{"formula": "BN", "sg": "F-43m", "case": "Mn on B's site, charge +2, spin 1, about Td symmetry, nucleus: B with 4 N at 1.55 to 1.57 Å, 4.44 Å from the atom with the most spin, mean of 12 alike", "xc": "DD-PBE0 on HSE06 geometries", "¹¹B Fermi contact term A_iso [MHz]": 0.32, "axial part b of the boron-11 hyperfine tensor (where A∥ = a + 2b) [MHz]": 0.29, "nuclear quadrupole coupling constant of ¹¹B [MHz]": -0.22, "spin-up minus spin-down electron count in the atom's Voronoi cell [electrons]": 0.001}